Computed values

With HSE06 with spin-orbit coupling where it matters, at 300 K, we obtain for defect chalcopyrite zinc indium telluride a density-of-states mass of the holes in HSE06 of 0.53 mₑ. With HSE06 with spin-orbit coupling where it matters, at 300 K, we obtain for K2TeO3 in P-3 a density-of-states mass of the holes in HSE06 of 3.19 mₑ. Calculations on Sr2Zn2As3 in C2/m with HSE06 with spin-orbit coupling where it matters, at 300 K yield a density-of-states mass of the holes in HSE06 of 1.16 mₑ. Calculations on HgSnS3 in P21/m with HSE06 with spin-orbit coupling where it matters, at 300 K yield a density-of-states mass of the holes in HSE06 of 1.43 mₑ. Calculations on 2H-tungsten telluride (carriers: holes) with HSE06 with spin-orbit coupling where it matters, at 300 K yield a density-of-states mass of the holes in HSE06 of 0.87 mₑ. With HSE06 with spin-orbit coupling where it matters, at 300 K, we obtain for Ag2In2Se3S in C2 a density-of-states mass of the holes in HSE06 of 0.59 mₑ. With HSE06 with spin-orbit coupling where it matters, at 300 K, we obtain for Ga5P3Se3 in Pmm2 (carriers: holes) a density-of-states mass of the holes in HSE06 of 1.53 mₑ. With HSE06 with spin-orbit coupling where it matters, at 300 K, we obtain for CuInSnS4 in Imma (carriers: holes) a density-of-states mass of the holes in HSE06 of 3.79 mₑ.